Calculated properties

We ran HSE on Hf on Al's site next to a vacancy of Al in theta-Al2O3 in C2/m (charge +1, spin 3/2, on the Al site with 4 O at a mean 1.77 Å and the Al site with 4 O at a mean 1.77 Å, about Cs symmetry, nucleus: O with 2 Al at 1.80 to 1.89 Å, with the most spin, mean of 2 alike) (remark: the ground state is unsure) and found that its ¹⁷O principal hyperfine coupling constant (smallest in magnitude) is 24.9 MHz, its principal component of A(¹⁷O) with the second-largest magnitude is 25.0 MHz, its principal component of A(¹⁷O) with the largest absolute value is -102 MHz and its A_iso^core(¹⁷O) is 35.6 MHz.
We ran HSE on a nearest-neighbor Si_{Hf}–Sn_{Hf} pair in monoclinic HfO2 (charge -1, spin 1/2, about C1 symmetry, nucleus: O with 2 Hf at 2.01 to 2.11 Å and 1 Sn at 2.07 Å, 2.07 Å from the atom with the most spin) (remark: this charge is never the stable one) and found that its ¹⁷O principal hyperfine coupling constant (smallest in magnitude) is -44.5 MHz, its principal component of A(¹⁷O) with the second-largest magnitude is -44.6 MHz, its principal component of A(¹⁷O) with the largest absolute value is -74.2 MHz and its A_iso^core(¹⁷O) is 7.41 MHz.
We ran HSE on the point defect Ag_{Hf} in ordered Hf0.5Zr0.5O2 in Pc (polar orthorhombic phase, Hf and Zr in alternate (001) planes, charge +1, spin 1, about C1 symmetry, nucleus: O with 2 Hf at 2.09 to 2.13 Å, 1 O at 2.19 Å and 1 Zr at 2.20 Å, 6.3 Å from the atom with the most spin) (remark: a lower, rearranged state exists) and found that its ¹⁷O principal hyperfine coupling constant (smallest in magnitude) is 1.14 MHz, its principal component of A(¹⁷O) with the second-largest magnitude is 1.47 MHz, its principal component of A(¹⁷O) with the largest absolute value is -86.1 MHz and its A_iso^core(¹⁷O) is 25.1 MHz.
We ran HSE on the point defect Pb_{Zr} in monoclinic O2Zr in P21/c (charge -1, spin 1/2, about C1 symmetry, nucleus: O with 2 Zr at 1.99 to 2.10 Å and 1 Pb at 2.17 Å, 2.17 Å from the atom with the most spin) (remark: this charge is never the stable one) and found that its ¹⁷O principal hyperfine coupling constant (smallest in magnitude) is -44.3 MHz, its principal component of A(¹⁷O) with the second-largest magnitude is -44.6 MHz, its principal component of A(¹⁷O) with the largest absolute value is -93.5 MHz and its A_iso^core(¹⁷O) is 13.3 MHz.